According to rVV10, a sheet of Sb4S2SeTe3 [Cm] (1 layer) has a directionally averaged hole effective mass (harmonic mean) of 0.654 m_0.